{"compound": "divanadium nitride", "space_group": "P3̄1m, trigonal", "system": "bound F–vacancy pair, with the vacancy on the V site,, F coordination: 3 V + 1 N", "method": "RPBE on rescaled r²SCAN geometries", "remark": "not checked against measurements", "binding energy of interstitial F to the vacancy (positive if they attract, without zero-point energy) [eV]": 2.01, "binding energy of interstitial F to the vacancy (positive if they attract, with zero-point energy from r2SCAN) [eV]": 2.01}